[DFT-r2SCAN] FeNi4S4 in I-42m: D_calc = 5.16 g/cm³, ΔE vs. competing phases = 57 meV atom⁻¹, E_coh per atom = 4.29 eV atom⁻¹, density of states at the Fermi level = 0.58 per eV per atom
[DFT-r2SCAN] Al5Ru6Mo in Immm: D_calc = 8.57 g/cm³, ΔE vs. competing phases = -3 meV atom⁻¹, E_coh per atom = 5.78 eV atom⁻¹, density of states at the Fermi level = 0.38 per eV per atom